| Formula | Symmetry | System | Theory | Remark | Result | measured |
|---|---|---|---|---|---|---|
| Ag3Cu3Sn2 | Pmm2, no. 25 | +1.5% (001) biaxial strain | PW91 | - | calculated band gap E_g 0.00 eV | - |
| stannic sulfide | I-42d, no. 122 | - | r2SCAN | doubtful: it includes the strain energy of another functional's geometry | enthalpy of formation -0.42 eV per atom | SnS2 (berndtite, P-3m1): formation enthalpy -40 kcal/mol |
| Li2CdPd | Fm-3m, no. 225 | - | PBEsol | - | atomic volume 14.6 A^3/atom | - |
| Sc2Pt8GaSb | R3m, no. 160 | 3 GPa | r2SCAN+rVV10 | - | density of states within about 0.4 eV of the Fermi energy 0.417 states/eV per atom | - |
| bismuth oxyselenide | I4/mmm, no. 139 | -2.4% [001] uniaxial strain, lateral dimensions fixed | PBE+D3(BJ) | - | lowest ω_opt(Γ) (< 0 if imaginary) 64.07 1/cm | - |
| Y2AlN3 | Immm | - | r2SCAN | - | atomic volume 12.7 A^3/atom | - |
| magnesium diiodide | - | isolated sheet | PBEsol | - | a-axis length 4.128 Å; average nearest-neighbor distance 2.909 Å; distance between the outermost atomic planes 3.336 Å | - |
| diantimony triselenide | - | isolated sheet | MS2 | - | EA 4.95 eV | - |
| silicon monophosphide | - | isolated sheet | LAK | - | ionization potential (IP) 6.15 eV | - |
| Zn6S5Se | P3m1 | -0.75% biaxial strain in the (0001) plane | PET-OMat-S (machine-learned potential) | - | atomic volume 20.5 A^3/atom | - |
| In5GaPAs5 | P3m1, no. 156 | - | RPBE | - | calculated band gap E_g 0.00 eV | - |
| Ga3Al2P5 | Cm | -3% uniaxial strain along [100], other dimensions held | HSE06@PBE | - | calculated minimum vertical band gap 2.797 eV | - |
| beta-strontium disilicide | I41/amd, no. 141 | ε_biax = +3% in the (110) plane, all other strains zero | PBE | - | average nearest-neighbor distance 2.680 Å; shortest center-to-vertex distance in the Si coordination polyhedron 2.379 Å; d_max from Si to its first coordination shell 2.556 Å | - |
| InGaNSb | R3m, no. 160 | - | MACE-MPA-0 (machine-learned potential) | - | atomic volume 22.2 A^3/atom | - |
| WMo3O8 | P-6m2 | - | rev-vdW-DF2 | - | effective mass of electrons 0.65 m₀ | - |
| hafnium monosilicide | Cmmm, no. 65 | - | PBEsol | without LO-TO splitting | ω_max(Γ) 318 1/cm | - |
| In2GaP3 | Cm, no. 8 | -1% (001) biaxial strain | PET-OMAD-S (machine-learned potential) | - | strain energy E_s 2.126 meV atom⁻¹; mean biaxial stress (tension positive) -1.455 GPa | - |
| ordered Ge0.625Si0.375 | P3m1, no. 156 | 6 GPa | Tersoff (force field) | - | atomic volume 20.3 A^3/atom | - |
| PbSiC2 | Pmm2, no. 25 | 1 GPa | rev-vdW-DF2 | - | d_max from C to its first coordination shell 1.506 Å; volume change -1.921 % | - |
| Cu6TaNbTe8 | P-42m | +1.6% biaxial strain in the (110) plane, other dimensions held | PBEsol | - | strain energy E_s 3.201 meV atom⁻¹; mean biaxial stress (tension positive) 1.303 GPa | - |
| molybdenum(IV) selenide | - | isolated sheet | HSE06@PBE | - | EA 3.33 eV | - |
| Re2SSe2Te | P3m1, no. 156 | - | PBE+D3(BJ) | - | C33 74.57 GPa; C44 18.69 GPa; Poisson's ratio (Voigt–Reuss–Hill average) 0.274 | - |
| ordered InP0.2Sb0.8 | R3m, no. 160 | uniaxial [0001] strain of -0.75% | PBE | - | average Poisson strain 0.172 % | - |
| SrPbHf2O6 | P42/mcm, no. 132 | - | PBEsol | - | enthalpy of formation -3.08 eV per atom | - |